DFT results

At the DFT (PBEsol) level, Cu1 Mn1 Rb1 S2 [I$\bar{4}$m2, no. 119] shows a maximum atom-resolved spin moment of 4.003 μ_B.

At the PBE+U level, Mg3 O6 Rh1 V1 [R$\bar{3}$c, no. 167] shows a maximum atom-resolved spin moment of 1.950 μ_B.

According to PBE+U, B4 O12 V3 Y1 [R32, no. 155] has a maximum atom-resolved spin moment of 1.900 μ_B.

According to hybrid DFT (HSE06), Cl2 Mn1 [C2/m, no. 12] (biaxially strained by -3.6% in the (001) plane, cell otherwise fixed) has a maximum atom-resolved spin moment of 4.468 μ_B.

According to DFT (r2SCAN), K3 O3 V1 [P2$_1$3, no. 198] has a maximum atom-resolved spin moment of 0.000 μ_B.

According to PBE+U, F18 Ge2 Mn1 Tl6 [P$\bar{3}$m1, no. 164] has a maximum atom-resolved spin moment of 2.970 μ_B.

At the PBE+U level, LiMnHf2F11 [Cm] shows a maximum atom-resolved spin moment of 4.690 μ_B.

At the DFT (PBE) level, Mn1 Se1 [Cmc2$_1$, no. 36] (+2% strain applied along the [010] axis) shows a maximum atom-resolved spin moment of 4.473 μ_B.